{"compound": "A-type lanthanum oxide", "system": "Fe_La center, charge-state-specific ground-state geometry", "method": "HSE", "remark": "the supercell may bias an open shell's anisotropy; not checked against measurements", "rate of change of formation energy with (001) in-plane biaxial tensile strain at charge 0 [meV/%]": 160, "dE_f/dε for uniaxial stress ∥ [100] (ε > 0 in tension, q = 0, min. over orientations) [meV/%]": 26, "strain sensitivity of the defect formation energy under [100] uniaxial tensile stress, signed maximum over orientations (q = 0) [meV/%]": 28}
{"compound": "β-silicon nitride", "system": "C_Si-H_i complex, net spin moment: 0 μB for charge -1, 1 μB for charge -2", "method": "HSE", "remark": "it has rearranged away from the named sites; one charge is never the lowest (negative U); such energies were too low in their lab check", "vertical excitation energy from the defect level to the CBM, initial charge state -2 [eV]": 2.96, "vertical emission energy for radiative capture of a hole by the defect in charge state -2 [eV]": 2.80}
{"compound": "H-H bond scission in adsorbed H2 to give 2 H* on Co(0001)", "method": "optB88-vdW//rev-vdW-DF2", "remark": "not checked against measurements", "ΔE_rxn (species adsorbed separately) [eV]": -0.78}
{"compound": "α-quartz silica", "space_group": "P3_221", "system": "C_O-C_Si complex, charge -1, spin 1/2, about C1 symmetry, nucleus: Si with 4 O at 1.65 to 1.75 Å and 1 C at 2.08 Å, 2.08 Å from the atom with the most spin", "method": "DD-PBE0 on HSE06 geometries", "remark": "this charge is never the stable one; the isotropic part lacks core polarization", "²⁹Si a_iso [MHz]": 31.3, "²⁹Si anisotropic hyperfine parameter b (with A∥ = a + 2b) [MHz]": 1.11}
{"compound": "amorphous InGaZnO4 (cooled at 3 K/ps)", "system": "O atom (bonded to 1 In, 1 Ga and 2 Zn; to 1 In, 1 Ga and 1 Zn without the defect; 3.87 Å from the defect) at an O vacancy (charge +2; the missing O was bonded to 2 Ga and 2 Zn; nearest metals Ga at 2.1 Å, Zn at 2.2 Å, Zn at 2.3 Å, Ga at 2.3 Å and In at 3.4 Å)", "method": "r²SCAN", "remark": "such values missed their lab check; a learned potential made the glass; the sign means little, as η is near 1", "¹⁷O quadrupolar coupling constant C_Q [MHz]": 3.00, "electric-field-gradient (EFG) asymmetry η": 0.99}
{"compound": "a single Ru adatom on Ta(110) with Pt in a quarter of its top layer", "method": "GGA-PBEsol", "remark": "the same calculation in r2SCAN+rVV10 missed its lab check on metal adatoms; the added element's arrangement is assumed", "Eb of the adatom relative to the free atom (negative = bound) [eV]": -7.197}
{"compound": "α-PbO2-type TiO2 with 2 Dy for Ti and 1 O vacancy in 16 formula units", "system": "lowest arrangement found, stress-free", "method": "r2SCAN+rVV10", "remark": "this method missed its lab check; the rutile cell is partly reconstructed; the rutile cell can't hold a distortion that may lower it; the α-PbO2-type cell is partly reconstructed; these methods wrongly put other TiO2 phases below rutile; the α-PbO2-type cell's phonons weren't tested", "relative phase energy E − E(rutile) [meV per formula unit]": -61.5}
{"compound": "YCo2Si2 (yttrium cobalt silicide)", "space_group": "I4/mmm", "method": "HSE", "remark": "not checked against measurements", "spin-summed Fermi surface area [Å⁻²]": 19.0, "mean Fermi velocity vF [×10⁵ m/s]": 7.82, "N(EF) [states/(eV atom)]": 0.224}
{"compound": "Si-N bond breaking by acid hydrolysis (H3O⁺, aqueous) in the Si(NH2)3-N(CH3)SiH3 cluster model of SiCN", "system": "3 additional explicit water molecules, 1 M etchant, associative mechanism", "method": "PBE0-D3(BJ)/SMD//B3LYP-D4", "remark": "this method missed its lab check", "reactant-complex free energy at 25 °C, referenced to the free reactants [kJ mol⁻¹]": -33.4, "Gibbs free energy of the first transition state (Si-O bond formation) relative to the separated reactants at 25 °C [kJ mol⁻¹]": -7.8, "Gibbs free energy of the first intermediate (adduct) relative to the separated reactants at 25 °C [kJ mol⁻¹]": -23.9, "Gibbs energy ΔG of transition state 2 (transfer of hydrogen) relative to the infinitely separated reactants at 25 °C [kJ mol⁻¹]": -4.3, "second-intermediate free energy referenced to the free reactants (adduct, 25 °C) [kJ mol⁻¹]": -11.2, "relative free energy of TS3 (2 H transfers, 25 °C, isolated reactants = 0) [kJ mol⁻¹]": -7.0}
{"compound": "aqueous-phase transformation of the distorted octahedral complex [TiCl(OH)3(H2O)2] into the trigonal bipyramidal complex [TiCl(OH)3(H2O)] (both singlets)", "system": "reaction balanced with liquid water", "method": "PBE0-D3(BJ)/SMD//B3LYP-D4 with no outer waters", "remark": "not checked against measurements", "change in standard Gibbs free energy at 25 °C [kJ mol⁻¹]": -0.1}
{"compound": "second intermediate in the aqueous cleavage of the Si-O bond of Si(OSiH3)2(SiH3)-OSiH3 (a cluster model of silicon's native oxide) by HF with H3O⁺", "system": "3 further explicit waters, etchant at 1 mol/L, its parts already together, associative path; at this point: adduct", "method": "B3LYP-D4/C-PCM", "Si–O distance to the leaving group [angstrom]": 2.108, "new Si–F bond length [angstrom]": 1.687, "angle θ between the newly formed bond and the bond to the leaving group (LG) [deg]": 179}
{"compound": "adsorbate-free TiN(100)", "system": "ordered monolayer of the carboxylic acid C13H26O2 (R-COOH → RCOO* + ½ H2, R = dodecyl)", "method": "optB88-vdW on rev-vdW-DF2 geometries", "remark": "this kind of calculation missed its lab check", "grafting density σ with minimum energy per molecule (σ = 3.2, 3.74 or 4.48) [molecules/nm²]": 4.48}
{"compound": "MnP-type WP", "space_group": "Pnma", "system": "r2SCAN structure, axes b < a < c", "method": "HSE", "Sharvin conductance per unit area through the (001) plane [×10¹⁵ S/m²]": 0.295, "Sharvin conductance per unit area through the (100) plane [×10¹⁵ S/m²]": 0.474, "Sharvin conductance per unit area through the (010) plane [×10¹⁵ S/m²]": 0.414, "Sharvin conductance per unit area through the (110) plane [×10¹⁵ S/m²]": 0.435, "Sharvin conductance per unit area through the (101) plane [×10¹⁵ S/m²]": 0.408, "Sharvin conductance per unit area through the (011) plane [×10¹⁵ S/m²]": 0.404}
{"compound": "wurtzite GaN", "space_group": "P63mc", "system": "Al on Ga's site next to a vacancy of Ga, charge -1, spin 1, about C1 symmetry, nucleus: Ga with 4 N at 1.92 to 1.96 Å, 1.92 Å from the atom with the most spin, the highest in isotropic coupling's size of 3 such", "method": "r2SCAN on HSE06 geometries", "remark": "the isotropic part lacks core polarization; in a test radical the isotropic part was over 25% off the all-electron value", "Fermi contact term for ⁶⁹Ga [MHz]": -51.4, "axial hyperfine coupling constant b of ⁶⁹Ga (with A∥ = a + 2b) [MHz]": 0.52}
{"compound": "rhombohedral Sb2Te3", "space_group": "R-3m", "system": "O on Te's site, on the 6c site with 3 Sb neighbours at a mean 3.00 Å, with the pure elements as reservoirs", "method": "r2SCAN+rVV10 with HSE06 band edges", "remark": "an unsure finite-size correction; a lower state may be missing; not checked against measurements", "defect formation energy with EF halfway between the VBM and CBM [eV]": -0.80, "most stable charge state with the Fermi level at midgap [e]": 0.00}
{"compound": "(110) face of bare molybdenum", "system": "ordered monolayer of the alcohol C12H26O (R-OH → RO* + ½ H2, R = dodecyl)", "method": "optB88-vdW on rev-vdW-DF2 geometries", "remark": "this kind of calculation missed its lab check", "grafting density σ with minimum energy per molecule (σ = 3.58, 4.09 or 4.77) [molecules/nm²]": 3.58}
{"compound": "atomic I adsorbed on Ni(111)", "method": "rev-vdW-DF2", "shortest I–Ni bond length between adsorbate and surface [angstrom]": 2.55}
{"compound": "amorphous In-Ga-Zn oxide (In:Ga:Zn = 3:1:1)", "system": "In atom (bonded to 6 O at 2.12 to 2.28 Å), defect-free, quenched sample 4", "method": "r2SCAN with semicore states", "remark": "such values missed their lab check, which had only other elements; a learned potential made the glass", "C_Q(¹¹⁵In) [MHz]": 165}
{"compound": "MoO2Br2 + H2 → Mo(OH)2Br2 (addition, gas phase)", "method": "transition-state theory with Eckart tunneling on ωB97M-V//ωB97X-D3(BJ)", "remark": "not checked against measurements; needs a change of spin, so may be far slower; may be far slower at low pressure; a path in another spin may be far faster", "log₁₀ k∞ at 100 °C (singlet PES, k∞ in cm³ molec⁻¹ s⁻¹)": -40.2, "log₁₀ k∞ at 200 °C (singlet PES, k∞ in cm³ molec⁻¹ s⁻¹)": -35.4, "log₁₀ k∞ at 300 °C (singlet PES, k∞ in cm³ molec⁻¹ s⁻¹)": -31.7, "log₁₀ k∞ at 400 °C (singlet PES, k∞ in cm³ molec⁻¹ s⁻¹)": -28.9}
{"compound": "amorphous In-Ga-Zn oxide (In:Ga:Zn = 1:1:2)", "system": "metal with a share of the trapped electrons at interstitial H (charge -1; with two electrons trapped on metals)", "method": "HSE06 ΔSCF on r2SCAN geometries", "remark": "not checked against measurements; a learned potential made the glass; some sites may ionize in a larger cell; some sites include a lasting rearrangement of the glass; most sites are probably less stable than at charge +1", "1σ width of the Zn 2p core-level shift (CLS) distribution for the 8 sites where that species is Zn [eV]": 0.21}
{"compound": "gas-phase dissociative ionization e⁻ + SiEt4 → SiEt3⁺ + C2H5 + 2 e⁻", "method": "PBE0-D3(BJ)//ωB97X-D3(BJ)", "remark": "not checked against measurements", "thermochemical threshold at 0 K [eV]": 9.59}
{"compound": "non-crystalline In–Ga–Zn oxide with [In]:[Ga]:[Zn] = 5:1:6", "system": "O atom (neighbours Zn at 1.97 Å (which has 4 O), Zn at 2.06 Å (5 O), In at 2.09 Å (6 O)), non-defective cell, melt-quench realization 3, spectrum broadened by 1 eV, photon energies calibrated using the experimental ZnO peak", "method": "LAK with a full core hole on r2SCAN geometries", "remark": "such values missed their lab check; a learned potential made the glass", "O K-edge absorption onset at a cross section of 0.25 Mb [eV]": 531.28, "centre of gravity of the oxygen K-edge X-ray absorption spectrum over 528–548 eV [eV]": 538.12, "X-ray absorption peak energy Ep (O K edge, 1st of 5 peaks) [eV]": 532.9, "O K-edge absorption peak energy (2nd of 5 peaks) [eV]": 535.7, "energy of the 3rd of 5 peaks in the O K-edge XAS spectrum [eV]": 538.5, "location of the 4th of 5 maxima in the O K-edge absorption cross-section [eV]": 541.8}
{"compound": "threefold-coordinated Si atom with one dangling bond and three C neighbours, near the interface between SiO2 and 4H-SiC(11-20)", "system": "0.8 Å into the 4H-SiC from interface 1, total charge 0, reaction: Si• + H2 → Si-H + H", "method": "r²SCAN", "remark": "one path at one site in one model; the end is hardly a minimum; the same calculation in HSE06 missed its lab check", "Ea,rev [eV]": 0.02, "energy of reaction (final minus initial state) [eV]": 0.65}
{"compound": "gas-phase reaction SiPh(OMe)3 + NH3 → Si(NH2)(OMe)3 + C6H6", "method": "transition-state theory on ωB97M-V//PBE0-D3(BJ)", "remark": "not checked against measurements; the barrier from the reactants' complex may be much higher", "log10 of the pseudo-first-order rate coefficient (s⁻¹) at 200 °C under 100 Pa of the co-reactant": -19.2, "log10 of the pseudo-first-order rate coefficient (s⁻¹) at 300 °C under 100 Pa of the co-reactant": -15.5, "log10 of the pseudo-first-order rate coefficient (s⁻¹) at 400 °C under 100 Pa of the co-reactant": -12.9}